According to r2SCAN+rVV10, BaZnBi2 in I4/mmm has an absorptive part ε_2 of the interband dielectric function averaged from 800 to 2500 nm of 7.1. At the HSE level, Sr6AsP3 in P2_1/c, No. 14 shows a theoretical VBM–CBM gap of 1.6 eV. At the r²SCAN level, ZrHgLi2F8 in I-4, No. 82 shows a r2SCAN gap without SOC of 4.65 eV. According to HSE, In2MgTe4 in I-4, No. 82 has a theoretical VBM–CBM gap of 2.0 eV. At the HSE level, NaSbTeO6 in P-31c, No. 163 shows a theoretical VBM–CBM gap of 4.4 eV. At the r²SCAN level, Pd4SrBaGe2 in P-6m2, No. 187 shows a product of resistivity and electron mean free path along the least favourable axis of 249 ×10⁻¹⁶ Ω m². At the r²SCAN level, Pd6NiTa2 in Fmmm, No. 69 shows an electric field gradient V_zz at Ta of 2.39 ×10²¹ V/m², a Ta quadrupolar asymmetry parameter η_Q of 0.06, a Ta quadrupolar coupling magnitude of 183 MHz, a Ta NQR frequency ν_NQR (highest line) of 39.2 MHz, an electric field gradient V_zz at Ni of -3.92 ×10²¹ V/m² and a Ni quadrupolar asymmetry parameter η_Q of 0.33. At the r²SCAN level, AgB3O5 in Pna2_1, No. 33 shows a B/G ratio of 2.84, a longitudinal elastic wave velocity (v_l) of 6.45 km/s, a transverse sound velocity of 3.16 km/s, a v_m of 3.55 km/s, a θ_Debye of 486 K and a κ_ph,min of 1.5 W m-1 K-1. At the r2SCAN+U shifted to the HSE06 gap level, NiFe2P2O8 in P2_1/c, No. 14 shows a 589 nm refractive index along an indicatrix axis inclined at 42° to a of 1.73, a n (λ = 589 nm, E at 42° to c) of 1.78 and a refractive index n along [010] at λ = 589 nm of 1.79. According to r2SCAN + spin-orbit coupling, HfCe2Sr3N6 in C2/m, No. 12 has a valence-band spin-splitting energy of 0.00 meV, a linear-in-k valence-band spin-splitting parameter of 0.00 eV Å, a conduction band spin-splitting energy of 0.00 meV and a spin-splitting coefficient α_CB of 0.00 eV Å. At the r²SCAN level, SrCaAl in C2/m shows an elastic constant C46 of -2.0 GPa. At the r²SCAN level, La2MgGa in P4/mmm shows an interband contribution to ε_2 at 3 eV of 11 and an interband contribution to ε_2 at 5 eV of 5.1. At the r2SCAN + spin-orbit coupling level, SnCoKO4 in P2/m, No. 10 shows a valence-band spin-splitting energy of 0.00 meV, a linear-in-k valence-band spin-splitting parameter of 0.00 eV Å, a conduction band spin-splitting energy of 0.00 meV and a spin-splitting coefficient α_CB of 0.00 eV Å. At the r²SCAN level, RhPtSbO6 in P-31c, No. 163 shows an E_form of -1.0 eV per atom. According to r²SCAN, Nb2LaCsO7 in P4/mmm, No. 123 has a shear modulus of 46.3 GPa, an E-modulus of 117 GPa, a lateral contraction ratio ν of 0.26, a D_calc of 5.47 g/cc, an incompressibility K of 76.7 GPa and a universal anisotropy index A^U of 2.0. According to r²SCAN, AlZnBS4 in I-4, No. 82 has an E_form of -0.9 eV per atom. At the r2SCAN+U level, PtMnLi4O6 in C2, No. 5 shows a VBM offset between the two spin channels of 0.03 eV and an energy separation between the spin-up and spin-down conduction band minima of 0.77 eV. At the r²SCAN level, NpSi in Pnma, No. 62 shows a D_calc of 9.74 g/cc. At the r²SCAN level, Sc2ZnGa in Fm-3m shows a theoretical VBM–CBM gap of 0.0 eV. At the r²SCAN level, Pd2MgLaP2 in P-3m1, No. 164 shows a cell volume per atom of 18 Å^3/atom. At the r²SCAN level, Rh4AuAl5 in P4/mmm shows an elastic constant C11 of 321 GPa, an elastic constant C12 of 138 GPa, an elastic constant C13 of 145 GPa, an elastic constant C33 of 263 GPa, an elastic constant C44 of 94.7 GPa and an elastic constant C66 of 102 GPa. According to HSE, NaVS2O8 in R-3, No. 148 has a maximum absolute local magnetic moment on V (atomic-sphere integration) of 1.58 Bohr magnetons. At the r²SCAN level, AlSr in Pmmn, No. 59 shows an Al 3p electron count per atom (filled states) of 2.8 and an occupied Al 3p band center relative to the Fermi level of -2.01 eV. According to r²SCAN, TiSc2Si2 in P4/mbm, No. 127 has a highest spin moment in any atom-centred sphere of 1.22 Bohr magnetons and an energy of the lowest competing magnetic order relative to the lowest altermagnetic order of -127 meV per magnetic atom.